Task: estimate the r2SCAN, averaged at 300 K result for gold(I) chloride (space group P42/ncm).
Answer: average hole effective mass 0.74 mₑ

Task: estimate the r²SCAN result for GaPdSr (space group Pnma).
Answer: width of the transparency window above the lowest plasmon 6.96 eV, width of the spectral range with hyperbolic behavior 0.00 eV, lightness in CIE L*a*b* colour space 80 and minimum plasma frequency over polarization directions 3.04 eV

Task: estimate the r²SCAN result for OsCaBaH6 (space group F-43m) (remark: without LO-TO splitting).
Answer: top zone-centre optical mode 1897 cm⁻¹

Q: What does r²SCAN give for potassium cyanate (space group R3m)?
A: The E_f is -1.1 eV/atom.

Q: What does PBEsol give for NbLiB4 (space group P6/mmm)?
A: The ρel-ph (T = 300 K, lowest-resistivity direction) is 7.49 micro-ohm cm, the electrical resistivity anisotropy ratio (max/min) is 2.79, the Ziman resistivity ρe-ph at T = 77 K is 0.37 micro-ohm cm, the phonon-limited TCR at 300 K is 0.56 % per K, the electron mean free time in the Drude model at 300 K is 41.8 fs and the Drude plasma frequency ωp from PBEsol is 3.50 eV.

Task: estimate the r²SCAN result for Ag2AlBS4 (space group I-42m).
Answer: atomic volume 19 Å³/atom

Task: estimate the r2SCAN+rVV10 result for Mo2NaKO7 (space group P21).
Answer: ρ 4.03 g/cc, energy relative to the most stable decomposition products 24 meV atom⁻¹ and cohesive energy Ec 5.31 eV/atom

Q: What does r2SCAN+rVV10 give for Sn2Br3Cl3 (space group R3)?
A: The highest zone-centre vibrational wavenumber neglecting the longitudinal-optical shift is 277 cm⁻¹, the position of the strongest Raman peak between 150 and 450 cm⁻¹ is 194 cm⁻¹, the scattering efficiency S of the strongest band at Raman shifts from 150 to 450 cm⁻¹ is 2306.4 10⁻⁹ per cm and steradian, the combined scattering efficiency of all Raman peaks from 150 to 450 cm⁻¹ (longitudinal optical phonons omitted) is 3499.6 10⁻⁹ per cm and steradian and the area fraction of the most intense Raman band in the 150–450 cm⁻¹ range among all bands above 50 cm⁻¹ (excluding longitudinal modes) is 33 %.

Task: estimate the r2SCAN, averaged at 300 K result for GaScO3 (space group C2/m).
Answer: average hole effective mass 3.09 mₑ

Task: estimate the r²SCAN result for SnMgY (space group I4/mmm).
Answer: E_f -0.7 eV/atom

Task: estimate the r²SCAN result for ThCa2S3 (space group P-3m1).
Answer: width of the spectral range with hyperbolic behavior 0.79 eV, chroma √(a*² + b*²) 14, lightness in CIE L*a*b* colour space 49, CIE a* 14, color coordinate b* -2 and minimum plasma frequency over polarization directions 0.73 eV

Task: estimate the r2SCAN+rVV10 result for Na6O4 (space group Immm).
Answer: ρ 2.44 g/cc and cohesive energy Ec 3.08 eV/atom

Task: estimate the r²SCAN result for Ru6ScP4 (space group P-6m2).
Answer: ħω_p (r²SCAN) 3.09 eV, r2SCAN square-wire resistivity ρ (w = 8 nm, T = 300 K) 32.3 micro-ohm cm, ρph(77 K) from Ziman's formula with r2SCAN 6.40 micro-ohm cm, phonon-limited TCR at 300 K 0.381 % per K, Drude relaxation time at 300 K (r2SCAN) 10.7 fs and maximum-to-minimum directional resistivity ratio from the r²SCAN functional 4.09

Task: estimate the r2SCAN, of the electrons alone, at long wavelengths result for Cs4CaMg3F12 (space group R-3m).
Answer: refractive index 1.491 and n_max − n_min 0.008

Q: What does r2SCANh give for indium(I) iodide (space group Cmcm)?
A: The net magnetization is 0.0 Bohr magnetons per atom.

Q: What does r²SCAN give for NbP3O10 (space group P21) (remark: without LO-TO splitting)?
A: The top zone-centre optical mode is 1357 cm⁻¹.

Q: What does PBEsol give for YTh3C2 (space group R3m)?
A: The ρ is 9.67 g/cc and the total density of states (TDOS) at EF is 1.20 per eV per atom.

Q: What does r²SCAN give for C14 MoBe2 (space group P63/mmc)?
A: The width of the transparency window above the lowest plasmon is 0.00 eV, the width of the spectral range with hyperbolic behavior is 0.00 eV, the lightness in CIE L*a*b* colour space is 81 and the minimum plasma frequency over polarization directions is 3.38 eV.

Task: estimate the r²SCAN result for dolomite-type barium titanium borate (space group R-3).
Answer: ρ 4.18 g/cc, energy relative to the most stable decomposition products -9 meV atom⁻¹ and cohesive energy Ec 6.67 eV/atom

Q: What does LDA give for SnPtNb (space group P63/mmc)?
A: The ρ is 13.06 g/cc and the total density of states (TDOS) at EF is 0.94 per eV per atom.

Task: estimate the r2SCAN+rVV10 result for KTlGe (space group P42/mmc).
Answer: width of the spectral range with hyperbolic behavior 2.62 eV, chroma √(a*² + b*²) 2, lightness in CIE L*a*b* colour space 87, CIE a* 0.00, color coordinate b* -2 and minimum plasma frequency over polarization directions 0.14 eV

Q: What does G0W0@r2SCAN give for vanadium antimonate (space group C2/c)?
A: The minimum direct band gap Eg (G0W0 on r2SCAN) is 3.24 eV and the G₀W₀/r²SCAN gap difference Eg(direct) − Eg(fundamental) is 0.03 eV.

Task: estimate the r2SCAN+rVV10 result for rubidium cyanate (space group Cm).
Answer: E_f -1.1 eV/atom

Task: estimate the HSE06 result for lithium azide (space group C2/m).
Answer: calculated minimum direct band gap 5.51 eV